Simulation summary

With r2SCAN, we obtain for monoclinic ZrCo₂B₂ (space group P2₁/m) a first-neighbor distance r(Co–B) of 1.97 Å and a first-neighbor distance r(Zr–B) of 2.49 Å. Calculations on orthorhombic ScW₆Mo₅ (space group Immm) with r2SCAN yield a first-neighbor distance r(W–Mo) of 2.70 Å and a first-neighbor distance r(Sc–W) of 2.78 Å. Calculations on hexagonal Nd₅Bi₃ (space group P6₃/mcm) with r2SCAN+rVV10 yield a first-neighbor distance r(Nd–Bi) of 3.20 Å and a nearest-neighbour Nd–Nd distance of 3.27 Å. With r2SCAN+rVV10, we obtain for MnSnSe3 (space group P21/m) a first-neighbor distance r(Mn–Se) of 2.56 Å and a first-neighbor distance r(Sn–Se) of 2.61 Å.